compound & symmetry & case & method & remark & result \\
\hline
CdGeN2 & - & (010) film, about 14 Å thick (on the ordered crystal's own axes) & HISS & - & electron affinity 4.03 eV \\
orthorhombic cuprous chromite & Cmcm & lead-for-copper substitution (Pb_Cu), 1 out of 8 & MS1 & doubtful & net spin moment of the cell 0.000 μB; largest spin moment on one atom 2.756 μB \\
YSc4 & I4/m & - & HSE06 & - & theoretical band gap 0.00 eV \\
tetragonal VW3Cr4 & P4/mmm & - & r2SCAN+rVV10 & - & density of states within about 0.2 eV of the Fermi level 0.562 states/eV per atom \\
orthorhombic Sc5As2Se2 & Cmce & yttrium-for-scandium substitution (Y_Sc) (next to 4 As and 2 Se), 1 out of 20 & r2SCAN & - & substitution energy 0.46 eV \\
trigonal ordered Mg0.5Cd0.25Hg0.25Se & P3m1 & aluminum-for-cadmium substitution (Al_Cd), 1 out of 4 & PBEsol & doubtful & substitution energy 0.19 eV \\
tetragonal Fe5Al4Si & P4/mmm & (110) facet, 4.0 Å thick film & PBEsol & - & surface energy 2.16 J/m² \\
monoclinic CuAgZnGeSe4 & C2 & - & optPBE-vdW & doubtful: it includes the strain energy of another functional's geometry & energy of mixing from Ag2ZnGeSe4 and Cu2ZnGeSe4 in the I-42m structure 5.129 meV/atom \\
cubic Ti6In2N & Fm-3m & (111) facet, 14.3 Å thick film & r2SCAN & - & surface energy 1.79 J/m² \\
orthorhombic ZnInNO & Pca21 & (100) facet, 5.9 Å thick film & HISS & - & ionization potential 6.08 eV \\
cubic NbCo2Cu & Fm-3m & neutral cobalt antisite on the niobium site (Co_Nb), 32-atom supercell & r2SCAN+rVV10 & doubtful & density of states within about 0.4 eV of the Fermi level 0.689 states/eV per atom; spin polarisation near the Fermi level -7.47 %; net spin moment of the cell 2.998 μB; largest spin moment on one atom 2.161 μB \\
triclinic In5AlAs2Sb4 & P1 & neutral antimony monovacancy (V_Sb) (site 4 of 4), 36-atom supercell & PBEsol & - & theoretical gap between filled and empty levels 0.000 eV \\
triclinic H3Sn2PCO3Cl2 & P-1 & arsenic-for-phosphorus substitution (As_P), 1 out of 4 & HSE06 & doubtful: it includes the strain energy of another functional's geometry & substitution energy 3.41 eV \\
monoclinic Zn2Sn2GeO8 & C2/m & (100) facet, 15.6 Å thick film & AM05 & - & electron affinity 5.29 eV \\
Ti3WCo2 & P4/mmm & - & SevenNet-0 (machine-learned potential) & - & elastic constant C44 4.94 GPa; Poisson's ratio (Hill average) 0.461; longitudinal speed of sound in a polycrystal 4.739 km/s; transverse speed of sound in a polycrystal 1.279 km/s; elastic Debye temperature 179.6 K \\
Pb3Bi2S6 & P-1 & neutral S vacancy (site 1 of 7), 44-atom cell & r2SCANh & - & theoretical widest gap near the Fermi level 0.782 eV; theoretical gap between filled and empty levels 0.342 eV \\
tetragonal Ti4RuPd & P4/mmm & (110) facet, 8.6 Å thick film & MACE-MPA-0 (machine-learned potential) & - & surface energy 1.89 J/m² \\
Rh7Al3 & C2/m & (100) surface, 12.8 Å film & r2SCAN & - & mean distance to the nearest neighbour 2.506 Å; distance between the film's outermost nuclei 11.24 Å; shortest distance between two atoms 2.466 Å \\
tetragonal Ca4Ni3Bi8 & P-4m2 & neutral nickel monovacancy (V_Ni) (site 3 of 3), 30-atom supercell & HSE06 & - & density of states within about 0.4 eV of the Fermi level 0.480 states/eV per atom \\
Pt2S2SeTe & P3m1 & neutral H interstitial, 36-atom cell, from the pure elements & vdW-DF3-opt1 & doubtful: it includes the strain energy of another functional's geometry & defect formation energy 0.38 eV \\
Ga3Al2As5 & I-4m2 & (100) surface, 4.0 Å film & LDA & doubtful: it includes the strain energy of another functional's geometry & surface energy 0.70 J/m² \\
rock-salt tantalum monocarbide & Fm-3m & (001) facet, 6.7 Å thick film & r2SCAN & - & density of states within about 0.2 eV of the Fermi level 0.305 states/eV per atom \\
trigonal ScIn2N3 & P3m1 & (11-20) facet, 5.2 Å thick film & HSE06 & - & theoretical band gap 1.58 eV \\
CoSn & - & (10-10)-oriented film, ≈10 Å thick, Sn → Pb substitution at the outermost Sn sites & PBEsol & - & net moment 0.03 μB per atom \\
orthorhombic ordered Cd0.5Zn0.5S0.5Se0.5 & Pmm2 & gallium-for-zinc substitution (Ga_Zn) (site 2 of 3), 1 out of 6 & PET-OMat-S (machine-learned potential) & - & substitution energy 1.02 eV \\
Cu2GeO3 & Cc & (010) surface, 15.9 Å film & HSE06 & doubtful: the cells may differ in a second way, such as a distortion that only some of them made, so their differences needn't come from the stated change & surface energy 0.87 J/m² \\
chalcopyrite zinc tin arsenide & - & gallium-for-tin substitution (Ga_Sn), 1 out of 8 & HSE06 & doubtful: it includes the strain energy of another functional's geometry & substitution energy 0.22 eV \\
tetragonal V2SiO5 & I41/amd & germanium-for-silicon substitution (Ge_Si), 1 out of 4 & r2SCAN+D3(BJ) & - & net spin moment of the cell 16 μB; largest spin moment on one atom 1.654 μB \\
orthorhombic VWGeSi3 & Amm2 & iron-for-tungsten substitution (Fe_W), 1 out of 6 & r2SCAN & - & substitution energy 1.08 eV \\
monoclinic Ba4Sr3Ca2 & C2/m & (010) facet, 6.7 Å thick film & r2SCAN & - & density of states within about 0.2 eV of the Fermi level 1.397 states/eV per atom \\
CsCd4P3 & P4/mmm & neutral Cd interstitial, 32-atom cell, from the pure elements & TM & doubtful: it includes the strain energy of another functional's geometry & defect formation energy 2.30 eV \\
rhombohedral Hf3TaSb4 & R3 & - & r2SCAN & doubtful & energy of mixing from HfSb and TaSb in the P213 structure -3.273 meV/atom \\